Simulation summary

hexagonal La2O3, Ni-for-La substitution, charge -2, spin 1/2, about C1 symmetry, nucleus: La with 7 O at 2.37 to 2.75 Å, 4.63 Å from the atom with the most spin / DD-PBE0 on HSE06 geometries / net spin within the atom's Voronoi cell 0.003 electrons
V_O–2F complex near the Al2O3/As-terminated In0.5Ga0.5As(001) interface, 1.0 Å into amorphous Al2O3 from interface 1, the upper As-terminated In0.5Ga0.5As(001) face against Al2O3 / r²SCAN (remark: one site in one model; includes a wider rearrangement of the stack; not checked against measurements) / binding energy (positive if bound) relative to 2 separate atoms of interstitial F 4.9 Å into the amorphous Al2O3 (Fermi level at the VBM of In0.5Ga0.5As) 2.22 eV / binding energy (positive if bound) relative to 2 separate atoms of interstitial F 4.9 Å into the amorphous Al2O3 (Fermi level at mid-gap of In0.5Ga0.5As) 2.03 eV / binding energy (positive if bound) relative to 2 separate atoms of interstitial F 4.9 Å into the amorphous Al2O3 (Fermi level at the CBM of In0.5Ga0.5As) 1.83 eV
the reaction Ti(N(CH3)2)2Cl2* → Ti(N(CH3)2)2Cl* + Cl* on Si-terminated C54-TiSi2(111) precovered with 7.3 CH3 per nm², 1.36 nm² cell / harmonic transition-state theory on rev-vdW-DF2 (remark: this method missed its lab check on clean surfaces' barriers; the surface itself rearranges; the layer rearranges into a lower form than its reference; an adsorbed state may be short-lived; the layer has a lower arrangement that the search missed; counts from the reactant's rearranged layer; the top may be too high, as its layer is in a higher form than the reactant's; may include a further rebuilding of the surface; may be too fast, as any rise to the separated fragments isn't counted) / log10 kf(200 °C) in s⁻¹ -5.2 / log10 kf(300 °C) in s⁻¹ -2.4 / log10 kf(400 °C) in s⁻¹ -0.4
MgAl2O4 spinel (space group Fd-3m), Au on Mg's site / DD-RSH-CAM (remark: the carriers may be the host's own; a charge may not be stable; a further charge may be stable; this method missed its lab check) / highest stable charge state 3 e
cubic S3 Se1 Zn4 (space group P-43m), In-for-Zn substitution, atomically ordered alloy, each species in equilibrium with its pure elemental phase / HSE (remark: not checked against measurements) / formation energy with the Fermi level at midgap 0.78 eV / thermodynamically stable charge state at EF = E_VBM + Eg/2 1 e / energy of formation for net charge +1 with the electron chemical potential at the VBM -0.74 eV
decomposition of chemisorbed or physisorbed AlHI to surface-bound AlH and I on Al/Ir-terminated IrAl(110) / harmonic transition-state theory on r²SCAN+rVV10//rev-vdW-DF2 (remark: the same calculation in rev-vdW-DF2 missed its lab check on barriers) / log10 of the reverse rate coefficient in s⁻¹ per surface site at 300 °C, for unit coverages of the reacting species 7.7
cubic N1 Ti1 (space group Fm-3m), freestanding 5.08-nm-thick (100)-oriented thin film, conduction along [001] at 300 K, 24 atomic planes thick / PBEsol on rescaled r²SCAN geometries (remark: not checked against measurements) / conductance per unit width in the ballistic limit 72.7 G₀/nm / specific ballistic conductance Gb/A 1.12 ×10¹⁵ S/m² / ballistic conductance per unit area relative to bulk 0.985 / σ/σ_bulk (same constant τ) 0.930
Hf1 O4 Zr1 (space group Pc), pair made of a Sr-for-Hf substitution and a Ta-for-Hf substitution, polar orthorhombic phase, Hf and Zr in alternate (001) planes, charge -2, spin 1/2, about C1 symmetry, nucleus: O with 1 Ta at 2.02 Å, 2 Zr at 2.09 to 2.19 Å and 1 Sr at 2.48 Å, 2.02 Å from the atom with the most spin / PBEsol on HSE06 geometries / ¹⁷O Fermi contact term 2.62 MHz / ¹⁷O anisotropic HFCC A_aniso (A∥ = A_iso + 2A_aniso) -1.83 MHz / e²qQ/h for ¹⁷O 1.25 MHz / net spin within the atom's Voronoi cell 0.021 electrons
amorphous In-Ga-Zn oxide (In:Ga:Zn = 1:3:2), Ga atom (with a share of the trapped electrons; neighbours O at 1.88, 1.88 and 1.90 Å; nearest metal Zn at 2.49 Å; 1.61 Å from the defect) at an O vacancy with one H 3.6 Å away (charge -1; as H on metal; the missing O was bonded to 1 Ga and 3 Zn; the metals nearest to the vacant site are Zn at 1.2 Å, Ga at 1.6 Å, Zn at 2.4 Å, Ga at 3.0 Å and Ga at 3.5 Å) / HSE06 ΔSCF on r²SCAN geometries (remark: not checked against measurements; a learned potential made the glass; metals trap two of the electrons, and in HSE06 such forms are almost never as stable as charge +1; without the cell's charged background, about 0.2 eV higher per unit of positive charge) / Ga 2p core-level binding energy shift relative to the Ga average in the defect-free film -0.68 eV
Ga2O3 in the amorphous phase, O atom (bonded to 3 Ga; 3.97 Å from the defect) (the lower in coupling of 2 such) at an O vacancy holding one H (charge -1; as H on metal; the missing O was bonded to 3 Ga; nearest metals Ga at 1.7 Å, Ga at 1.9 Å, Ga at 2.1 Å, Ga at 3.1 Å and Ga at 3.3 Å) / LAK on r²SCAN geometries (remark: such values missed their lab check; a learned potential made the glass; metals trap two of the electrons; includes a lasting rearrangement of the glass) / ¹⁷O NMR quadrupolar coupling parameter C_Q 5.02 MHz
added Ni atom in a-SiCN:H (H content 21 at.%), charge state +1, averaged over the lowest-energy site in each cell / r²SCAN (remark: this method missed its lab check; the glass is a bond-switching model; the guest binds to a flaw of the glass in some cells) / d_min(Ni–X), X = any neighbouring atom 2.02 Å
zircon-type HfSiO4, Ti-for-Hf substitution, M_tot = 0 μ_B at q = 0, M_tot = 1 μ_B at q = -1 / DD-r²SCAN (remark: such values missed their lab check) / vertical PL energy, conduction band electron captured by the defect at q = 0 3.35 eV / vertical optical transition energy for electron ionization at q = -1 5.39 eV / vertical emission energy for radiative hole capture at charge state -1 3.20 eV / E_opt (vertical), hole photoionization to the valence band from charge 0 5.23 eV
a-InGaZnO (In:Ga:Zn = 2:1:1) with one O atom replaced by Cl, 4-fold O site, pre-defect distances 1.99/2.02 Å to Zn and 2.15/2.17 Å to In / r²SCAN (remark: a learned potential made the glass; not checked against measurements; one site in one model) / Fermi level, counted upwards from the conduction band minimum, at which the ion takes two electrons and parts into a neutral O vacancy and a distant ion (charge +1) 0.36 eV
hydroxylated monoclinic HfO2(001) with 7.6 bridging OH per nm², ordered monolayer of the aminosilane C16H37NSi (O-H* + R-SiMe2(NMe2) → O-SiMe2R* + HNMe2, R = dodecyl), 2.53 molecules/nm², 2 per cell / r²SCAN+rVV10 on rev-vdW-DF2 geometries (remark: not checked against measurements) / per-molecule reaction energy ΔEr (from the uncoated surface and gaseous reactant, ΔEr < 0 favorable) -1.65 eV
a single Ti adatom on Cu(110) under 3% of biaxial tension / r²SCAN+rVV10 (remark: not checked against measurements; the adatom is metastable, as it's lower once it enters or rearranges the surface) / hopping barrier along the easiest diffusion direction 0.189 eV / hopping diffusion barrier E_hop along the next-easiest direction after the easiest 1.424 eV
BAs (F-43m) with S on 6.25% of the As sites (2.3×10²¹ cm⁻³), periodic array of neutral dopants, at the undoped r2SCAN lattice, no spin-orbit coupling / TASK on r²SCAN geometries (remark: not checked against measurements) / n/ND 1